First-principles data

[PET-OMat-S (machine-learned potential)] Ca5MnP4 in Cm, neutral Mn-on-Ca antisite (site 3 of 5), 30-atom cell, from the pure elements (remark: not the ground state): E_form = 2.76 eV
[DFT-r2SCAN] NbW2 in Fd-3m, Y substituting for Nb, 1 in 8: substitution energy E_sub = 0.00 eV